LAK ΔSCF on r²SCAN geometries gives an In atom (with a share of the trapped electrons; neighbours O at 2.17, 2.30 and 2.51 Å; nearest metal Zn at 3.14 Å; 3.22 Å from the defect) at an O vacancy holding one H (charge -1; as H on metal; the missing O was bonded to 2 In, 1 Ga and 1 Zn; nearest metals Zn at 2.1 Å, Ga at 2.2 Å, In at 2.6 Å, Ga at 3.2 Å and In at 3.2 Å) in underdense amorphous InGaZnO4 of density 4.75 g/cm³ (remark: not checked against measurements; a learned potential made the glass; it may ionize in a larger cell; metals trap two of the electrons, and in HSE06 such forms are almost never as stable as charge +1; includes a lasting rearrangement of the glass; without the cell's charged background, about 0.2 eV higher per unit of positive charge) an EB(In 3d) − ⟨EB(In 3d, defect-free film)⟩ of -0.98 eV. DFT-LDA gives antipolar Pbca-HfO2 with 12.5% of the host cations replaced by ytterbium and 3.12% of the oxygen sites left vacant to compensate (relaxed lattice parameters and positions (zero stress), one Hf28Yb4O62 SQS, no configurational averaging) (remark: not checked against measurements; 4f levels left out) a calculated band gap (counting any defect levels) of 3.83 eV. LC-ωPBE-D3(BJ)/SMD//B3LYP-D4 gives the aqueous oxidation of the Si-H bond of Si-H at a corner of a ten-atom cage cut from silicon and capped with H, as on a (111) face (a cluster model of silicon) by H2O2 (extra explicit H2O: 3, etchant: 1 mol/L, reaction type: multistep oxidation) (remark: this method missed its lab check; in ωB97M-V/SMD it lies below a neighboring minimum, so is no barrier from that side) a G(TS1) − ΣG(isolated reactants) at 25 °C (Si–O bond formation and 2 H transfers) of 111.0 kJ mol⁻¹. r²SCAN on r²SCAN+rVV10 geometries predicts that a Cl atom (in Cl4Ta; bonded to Ta; accepting an H bond from O) of the adsorbed product of the step O-H* + TaCl5 → O-TaCl4* + HCl on OH-terminated m-HfO2(001) (7.6 bridging OH nm⁻²) (surface coverage 0.95 nm⁻²) (remark: the product may have lower forms) has a ground-state Bader charge of Cl of -0.62 e, an atoms-in-molecules (AIM) charge on Cl with the core vacancy present and its charge counted of 0.06 e and an increase in the adsorbate's Bader electron population with the core hole (an overestimate of the charge transfer) of 0.23. DFT (PBEsol) predicts that P42/nmc tetragonal HfO2, La on 12.5% of cation sites, compensating O vacancies on 3.12% of O sites (relaxed lattice parameters and positions (zero stress), one Hf28La4O62 SQS, no configurational averaging) (remark: not checked against measurements; the tetragonal cell is distorted, and is tetragonal only on average; nearer to cubic than to tetragonal) has a ⟨ε∞⟩ of 5.09. PBE0-D3(BJ) predicts that the gas-phase reaction Mg(dmap)2 → Mg(dmap) + dmap (dmap: 1-dimethylamino-2-propoxo) has a Mg-O bond distance to the departing ligand in the reactant complex of 1.879 Å, a Mg-N bond distance to the departing ligand in the reactant complex of 2.173 Å, a total WMBO to the leaving ligand of 0.35, a Bader charge of the leaving ligand in the reactant of -0.86 e and a vertical electronic dissociation energy (unrelaxed fragments) of 508 kJ mol⁻¹. transition-state theory on HSE06-D3(BJ)//r²SCAN+rVV10 gives the reaction O-[C3H9Si]* + HfCl4 → O-HfCl3* + [C3H9Si]Cl at a full inhibitor layer of (dimethylamino)trimethylsilane (bound by SiMe3(NMe2) + H* → SiC3H9* + C2H7N; 2.5 per nm²) on amorphous Si2N2O with 1.7 NH2, 3.4 OH and 3.4 NH per nm² (1.18 nm² cell, gas at 10 Pa) (remark: not checked against measurements; its edge-sharing tetrahedra may be unusually reactive; one patch of a glass that a learned potential made; the slab has a lower form; with estimated vibrations) a log10(net TOF / s⁻¹) at 150 °C, without competing reactions of -17.4, a log10(net TOF / s⁻¹) at 250 °C, without competing reactions of -14.3 and a log10(net TOF / s⁻¹) at 350 °C, without competing reactions of -12.3. rev-vdW-DF2 gives the reaction RuCl4* → RuCl3* + Cl* on Ru/Si-terminated CsCl-type RuSi(110) (remark: this method missed its lab check; further bonds break past the saddle) a reaction barrier measured from the adsorbed reactant of 0.36 eV and an ETS relative to the gas-phase reactant of -3.98 eV. DFT (PBEsol) gives a single GeSe sheet adopting the SnS crystal structure (biaxial strain ε = +2%, relaxation started from a polar configuration) (remark: not checked against measurements) a valence band maximum with respect to the top-surface vacuum level of -4.638 eV and an energy of the conduction band bottom with the top-side vacuum level set to zero of -3.581 eV. r²SCAN+rVV10 on rescaled rev-vdW-DF2 geometries gives Rh(100) with one Rh atom 1.8 Å below the surface replaced by S (structural relaxation displaces sulfur from the site) (remark: the same calculation in rev-vdW-DF2 missed its lab check on pure metals; metastable, as the impurity lies over 1 eV lower away from the site) an incorporation energy of S in place of Rh (vs. gaseous H2S less H2 for S, crystalline Rh for the removed atom) of 0.06 eV and an E_seg (vs. equivalent site 3.7 Å deep, negative when this site is preferred) of -1.20 eV. PBEsol + Landauer transport gives interstitial S at the asymmetric 70° grain boundary (10 -6 -4 1)/(8 -6 -2 -9) in hcp Ru (site ranked 11 of 76 from the most stable by a learned potential, 0.99 solute atoms per nm²) (remark: the same calculation in r2SCAN missed its lab check on pure metals' clean boundaries) a segregation-induced change in GB specific resistance of 0.060 fΩ m², a specific resistance of 0.822 fΩ m², an average reflection probability R for electrons incident from the (10 -6 -4 1) grain of 53.5 %, an average reflection probability R for electrons incident from the (8 -6 -2 -9) grain of 59.2 % and a G/A (Landauer) of 0.6855 ×10¹⁵ S/m². r²SCAN+rVV10 with HSE06 band edges gives interstitial chromium in rhombohedral antimony tritelluride (R-3m, #166) (using elemental reference phases for the atomic chemical potentials) (remark: an unsure finite-size correction; a lower state may be missing; not checked against measurements) a formation energy with the Fermi level at midgap of 0.59 eV and a defect charge state q (EF at midgap) of 1 e.